Calculated properties

formula	case	functional	remark	computed centroid of the P p-derived gap state above the VBM [eV]	computed low-energy edge of the P p gap level, E − EV [eV]	computed P p gap-level top, E − EV [eV]	occupancy of the P p level in the band gap [%]	projected weight on P of the P p-orbital gap state [%]
monoclinic β polymorph of Ga2O3 (C2/m) with Ga-site P doping (site fraction 8.33%, dopant density 3.2×10²¹/cm³)	periodic supercell, dopant charge state q = 0, site next to 4 O, undoped r2SCAN cell parameters, site point group m, SOC not included	LAK on r2SCAN geometries	not checked against measurements; another form is close in energy, and other methods may prefer it	1.84	1.55	2.05	100	32